We ran r2SCAN on V5Mn [C2/m] and found that its per-atom electron population of the occupied V(3d) states is 4.0, its V 3d-band center vs. EF (occupied states) is -1.49 eV, its per-atom electron population of the occupied Mn(3d) states is 5.9 and its Mn 3d-band center vs. EF (occupied states) is -1.85 eV.

When rhombohedral RhPb₂NaO₆ [No. 146] is calculated with r2SCAN, the absorptive part of the interband relative permittivity at 3 eV is 4.0 and the absorptive part of the interband relative permittivity at 5 eV is 3.0.